Simulation summary

H_i defect in amorphous In-Ti oxide, cation ratio In:Ti = 5:1, 155-atom supercell, sample 2 by DD-PBE0 (remark: a learned potential made the glass; the activation energy is too high, to judge by measurements on In-Ga-Zn oxides) => long-range migration barrier from the deepest site (charge +1) 1.54 eV
TiSi2(001) (Strukturbericht C54, clean surface), surface Ti atom (bonded to H and 7 Si, and to C and Al of the adsorbate; 0.1 Å above the adsorbate-free surface's top heavy atom) beside reacted AlMeCl2 (inserted into a surface bond), adsorbate coverage of 0.64 per nm² by r2SCAN on r2SCAN+rVV10 geometries (remark: the thin slab distorts; the surface is metastable, as it has a lower form; other products may be lower) => Bader charge of Ti (ground state) 1.25 e, Bader charge of Ti (with the core hole, counting its charge) 0.85 e
gaseous SiH2IN(C(CH3)(NCH3))(CH3) by ωB97X-D3(BJ) => dipole moment 7.63 D
ScAl (No. 221), vacancy-mediated Sb diffusion, replacing scandium, with a scandium-site vacancy as its partner by PBEsol on r2SCAN geometries (remark: not checked against measurements; may not be converged with the cell's size; the host rearranges differently round the pair and the lone vacancy; in the lowest pair an atom of Al has filled the Sc vacancy and left its own site empty) => solute-vacancy binding energy (positive if they attract) 0.88 eV
antipolar orthorhombic Pbca Hf0.5Zr0.5O2 with a cerium cation fraction of 12.5%, epitaxially strained to the (111) plane of the polar phase at +2% biaxial strain, in its own lowest-energy orientation, single Hf14Zr14Ce4O64 SQS by DFT-PBEsol (remark: not checked against measurements) => calculated band gap (counting any defect levels) 1.99 eV
a-InGaZnO (In:Ga:Zn = 3:2:1), O atom (bonded to 2 In and 1 Zn; to 3 In and 1 Zn without the defect; 2.21 Å from the defect) at interstitial H (charge -1; as H on metal; nearest metals In at 1.8 Å, In at 2.2 Å, Zn at 2.8 Å, In at 3.2 Å and Ga at 3.4 Å) by DFT-r2SCAN (remark: not checked against measurements; a learned potential made the glass; usually not the lowest form at this charge; without the cell's charged background, about 0.2 eV higher per unit of positive charge; with the core hole its sign may differ) => initial-state O 1s binding-energy shift (relative to its element's mean in the defect-free film) -0.55 eV, initial-state O 1s binding-energy shift (relative to the same atom without the defect) -0.38 eV
a-InGaZnO (In:Ga:Zn = 2:1:3), O atom (bonded to 3 In and 1 Zn; 3.80 Å from the defect) at an O vacancy (charge 0; the missing O was bonded to 2 In and 2 Zn; nearest metals In at 1.6 Å, Zn at 1.8 Å, In at 2.3 Å, Zn at 2.5 Å and Zn at 3.4 Å) by DFT-r2SCAN (remark: not checked against measurements; a learned potential made the glass; with the core hole its sign may differ) => initial-state O 1s binding-energy shift (relative to its element's mean in the defect-free film) 0.12 eV, initial-state O 1s binding-energy shift (relative to the same atom without the defect) 0.17 eV
otherwise H-covered Si(001)-2×1, with its top layer of Ge, band of the symmetric Ge-Si stretch of Si bonded to two Ge (one mode per cell) at the reacting site after the step SiH2* → Si* + H2(g) (bridging the two atoms of one dimer (Ge and Ge)), 2.4 nm² cell by rev-vdW-DF2 (remark: not checked against measurements; the product may have lower forms) => infrared intensity (per cell, field normal to the surface) 1.0 km/mol
the gas-phase dissociation SeMe(NEt2) → Se(NEt2) + CH3 by B2GP-PLYP-D3(BJ)//ωB97X-D3(BJ) (remark: not checked against measurements) => bond dissociation energy at 0 K 2.09 eV
a-Ga-Zn-O (cation ratio Ga:Zn = 1:1), metal with a share of the trapped electrons at an O vacancy (charge 0) by r2SCAN ΔSCF (remark: not checked against measurements; a learned potential made the glass; some sites include a lasting rearrangement of the glass) => core-level Zn 2p binding-energy shift (relative to its element's mean in the defect-free film, highest of 21 sites where that is Zn) 0.78 eV, scatter (1σ) of the core-level Zn 2p binding-energy shift (over 21 sites where that is Zn) 0.29 eV, core-level Zn 2p binding-energy shift (relative to its element's mean in the defect-free film, mean over the 5 sites where it's bonded to 2 O) 0.38 eV, core-level Zn 2p binding-energy shift (relative to its element's mean in the defect-free film, mean over the 16 sites where it's bonded to 3 O) 0.09 eV
a-In-Zn-O (cation ratio In:Zn = 2:1), Zn atom (bonded to 4 O; 2.68 Å from the defect) at an O vacancy (charge 0; the missing O was bonded to 3 In and 1 Zn; nearest metals In at 1.6 Å, In at 2.1 Å, In at 2.4 Å, Zn at 2.7 Å and In at 3.7 Å) by DFT-r2SCAN (remark: such values missed their lab check; a learned potential made the glass; it may ionize in a larger cell) => quadrupole coupling C_Q of ⁶⁷Zn 35.4 MHz, field-gradient asymmetry η 0.59
o-hafnium(IV) oxide (No. 29), defect pair of substitutional Sr on the Hf site and substitutional Sr on the Hf site, charge 0, spin 1, about C1 symmetry, nucleus: O with 1 O at 1.46 Å, 2 Hf at 2.09 to 2.56 Å and 2 Sr at 2.39 to 2.48 Å, part of the defect, 3.35 Å from the atom with the most spin by r2SCAN on HSE06 geometries (remark: the electron may be partly the host's own; in a test radical the isotropic part was over 25% off the all-electron value) => isotropic ¹⁷O hyperfine coupling a 0.22 MHz, axial ¹⁷O hyperfine coupling b (A∥ = a + 2b) -0.48 MHz